Calculated properties

We ran OFR2 on CoPtNi3Al5 (I4/mmm) (remark: doubtful: it includes the strain energy of another functional's geometry) and found that its energy relative to the P4mm order with 18% unlike pairs is 5.258 meV/atom.